DFT results

zinc-blende BeSe (F-43m), +1.2% biaxial strain in the (111) plane
functional: PBEsol
strain energy Es: 2.177 meV per atom
mean biaxial stress (tension positive): 2.191 GPa

trigonal SrCa2As2 (P-3m1), +2.4% (0001) biaxial strain, out-of-plane dimension fixed
functional: optB88-vdW
strain energy Es: 10.67 meV per atom
mean biaxial stress (tension positive): 2.219 GPa

tetragonal tungsten digermanide (WGe2) (I4/mmm), +2% (001) biaxial strain, out-of-plane dimension fixed
functional: SevenNet-l3i5 (machine-learned potential)
strain energy Es: 13.57 meV per atom
mean biaxial stress (tension positive): 6.705 GPa

trigonal SnSi2Ge3 (P3m1), -1.5% equibiaxial strain in (0001)
functional: PET-OMat-S (machine-learned potential)
strain energy Es: 4.761 meV per atom
mean biaxial stress (tension positive): -2.082 GPa

cubic SiN2 (Pa-3), uniaxial [111] strain of +1%
functional: r2SCAN
strain energy Es: 1.986 meV per atom
σ (uniaxial, tension positive): 8.684 GPa

wurtzite beryllium telluride (P63mc), +0.75% equibiaxial strain in (11-20)
functional: vdW-DF3-opt1
strain energy Es: 0.903 meV per atom
mean biaxial stress (tension positive): 1.016 GPa

rhombohedral Sc2YAl2N5 (R3m), +3% (0001) biaxial strain, out-of-plane dimension fixed
functional: PBEsol
strain energy Es: 29.66 meV per atom
mean biaxial stress (tension positive): 13.98 GPa

trigonal Cd2ZnTe3 (P3m1), +1% (0001) biaxial strain, out-of-plane dimension fixed
functional: Stillinger-Weber (force field)
strain energy Es: 2.218 meV per atom
mean biaxial stress (tension positive): 1.100 GPa

beta-cristobalite SiO2 (I-42d), +3% uniaxial strain along [100]
functional: PBEsol
strain energy Es: 2.035 meV per atom
σ (uniaxial, tension positive): 1.793 GPa

rhombohedral Lu2Al2GaN5 (R-3m), uniaxial [1-100] strain of -3.6%
functional: PBEsol
strain energy Es: 13.90 meV per atom
σ (uniaxial, tension positive): -12.29 GPa

CrSi2 (Fddd), +3% biaxial strain in the (001) plane, other dimensions held
functional: PET-OMat-S (machine-learned potential)
strain energy Es: 25.78 meV per atom
mean biaxial stress (tension positive): 10.75 GPa

anhydrite (calcium sulphate) (Cmcm), uniaxial [100] strain of +0.8%
functional: PBEsol
strain energy Es: 0.282 meV per atom
σ (uniaxial, tension positive): 0.885 GPa

hexagonal MgRh5 (P-62m), +2% equibiaxial strain in (0001)
functional: MACE-MPA-0 (machine-learned potential)
strain energy Es: 12.46 meV per atom
mean biaxial stress (tension positive): 6.573 GPa

tetragonal Al4PAs2Sb (I-42m), uniaxial [100] strain of +1%
functional: GFN1-xTB (tight binding)
strain energy Es: 0.359 meV per atom
σ (uniaxial, tension positive): 0.529 GPa

GaCl (Cmcm), +1.6% uniaxial strain along [001]
functional: LDA
remark: doubtful: it relaxed to a cell whose proportions differ from the given one's by over 8%
strain energy Es: 1.381 meV per atom
σ (uniaxial, tension positive): 1.115 GPa

trigonal ordered Sn0.125Si0.875 (P3m1), +2.4% equibiaxial strain in (0001)
functional: GFN1-xTB (tight binding)
strain energy Es: 12.05 meV per atom
mean biaxial stress (tension positive): 3.390 GPa

monoclinic CdZn3Se3Te (Cm), uniaxial [001] strain of +3%
functional: r2SCAN
strain energy Es: 4.247 meV per atom
σ (uniaxial, tension positive): 1.783 GPa

trigonal ordered Cd0.2Zn0.8Te (P3m1), +2% equibiaxial strain in (0001)
functional: r²SCAN+rVV10
strain energy Es: 7.013 meV per atom
mean biaxial stress (tension positive): 1.856 GPa

ScInN2 (R-3m), +0.75% biaxial strain in the (0001) plane
functional: PET-OMAD-S (machine-learned potential)
strain energy Es: 1.701 meV per atom
mean biaxial stress (tension positive): 3.018 GPa

Sc6WO12 (R-3), +5.4% shear strain between [1-100] and [0001]
functional: SevenNet-0 (machine-learned potential)
strain energy Es: 8.619 meV per atom
shearing stress (τ): 4.364 GPa

ilmenite-type ZnSnO3 (R-3), +3.6% uniaxial strain along [0001], other dimensions held
functional: WC
strain energy Es: 9.383 meV per atom
σ (uniaxial, tension positive): 7.078 GPa

cadmoselite (cadmium(II) selenide), shear strain of +1.12% between the [1-100] and [0001] directions
functional: bond-order (force field)
strain energy Es: 0.142 meV per atom
shearing stress (τ): 0.188 GPa

AgGa3As2Se2 (P-4m2), +2.4% biaxial strain in the (110) plane, other dimensions held
functional: r2SCAN
strain energy Es: 11.59 meV per atom
mean biaxial stress (tension positive): 3.052 GPa

trigonal AlSiP (P3m1), -3% equibiaxial strain in (0001)
functional: PET-MAD-S 1.6+D3(BJ) (machine-learned potential)
strain energy Es: 22.90 meV per atom
mean biaxial stress (tension positive): -6.391 GPa

orthorhombic InAlAsSb (Pmm2), uniaxial [010] strain of -1.2%
functional: MACE-MPA-0 (machine-learned potential)
strain energy Es: 0.821 meV per atom
σ (uniaxial, tension positive): -0.753 GPa

tetragonal Sr2PtH4 (I4/mmm), +1% equibiaxial strain in (001)
functional: r2SCAN
strain energy Es: 0.869 meV per atom
mean biaxial stress (tension positive): 0.938 GPa

cubic Pd3In (Pm-3m), -1.5% equibiaxial strain in (111)
functional: MACE-MPA-0 (machine-learned potential)
strain energy Es: 5.345 meV per atom
mean biaxial stress (tension positive): -3.519 GPa

rhombohedral In7P2As3Sb2 (R3m), uniaxial [1-100] strain of -1.5%
functional: PBEsol
strain energy Es: 1.126 meV per atom
σ (uniaxial, tension positive): -0.922 GPa

macedonite (lead titanium oxide), shear strain of +3.6% between the [100] and [001] directions
functional: PBEsol
strain energy Es: 3.008 meV per atom
shearing stress (τ): 2.179 GPa

tetragonal ZrWCoSi2 (I-4m2), +3% equibiaxial strain in (110)
functional: SevenNet-l3i5 (machine-learned potential)
strain energy Es: 23.84 meV per atom
mean biaxial stress (tension positive): 8.045 GPa

monoclinic PbSnSSe (P2/m), uniaxial [100] strain of -0.5%
functional: PBEsol
strain energy Es: 0.122 meV per atom
σ (uniaxial, tension positive): -0.299 GPa

rhombohedral ScIn2AlN4 (R-3m), +1.2% equibiaxial strain in (0001)
functional: PET-OMat-S (machine-learned potential)
strain energy Es: 4.221 meV per atom
mean biaxial stress (tension positive): 4.809 GPa